Calculated properties

Crystal & Symmetry & Method & Result \\
\hline
monoclinic Cs2TiF7 & C2/c, no. 15 & DFT (r2SCAN) & ΔH_f -3.1 eV atom⁻¹ \\
trigonal SrPt6B4 & P-3m1, no. 164 & DFT (r2SCAN) & average Bader charge of Sr 1.55 e; average Bader charge of Pt -0.43 e; average Bader charge of B 0.26 e \\
Hf4MnCo3 & Pmmm & DFT (r2SCAN) & N(E_F) including spin-orbit coupling 0.36 per eV per atom; cohesive energy with SOC 5.47 eV atom⁻¹ \\
Ag6Au5Ga & Immm & DFT (r2SCAN) & principal component of the electric field gradient at the gallium site 2.26 ×10²¹ V/m²; asymmetry parameter η of the Ga EFG tensor 0.14; magnitude of C_Q(Ga) 9.33 MHz; highest pure quadrupole resonance frequency of gallium 4.68 MHz \\
Ba(SCN)Cl·H2O & Pnma & r²SCAN+rVV10 & ΔH_f -1.2 eV atom⁻¹ \\
monoclinic C12H10N4O2 & P2_1/c, no. 14 & r²SCAN+rVV10 & second-order elastic constant C11 19.7 GPa; second-order elastic constant C12 15.2 GPa; second-order elastic constant C13 7.1 GPa; second-order elastic constant C22 40.4 GPa; second-order elastic constant C23 7.2 GPa; second-order elastic constant C33 41.3 GPa \\
orthorhombic S2O6I2F2 & P2_12_12_1, no. 19 & hybrid DFT (HSE06) & computed energy band gap 3.2 eV \\
Sr2Pd4AgIn3 & P-4m2 & DFT (r2SCAN) & hyperbolic bandwidth 0.00 eV; mean imaginary part of the interband dielectric function from 800 to 2500 nm 34 \\
Sr2PdAl2 & C2/c & DFT (r2SCAN) & DOS at E_F 0.48 per eV per atom \\
tetragonal Sr2YCoO6 & I4/mmm, no. 139 & r²SCAN+U & ΔE_hull 106 meV per atom; calculated density 5.38 g cm⁻³ \\
MgZr6Bi2 & P-62m & DFT (r2SCAN) & distance between the nearest magnesium and zirconium atoms 2.77 Å; distance between the nearest zirconium and bismuth atoms 3.01 Å \\
Mg6FeVO8 & Cmmm & r²SCAN+U & volume per atom 10 Å3/atom \\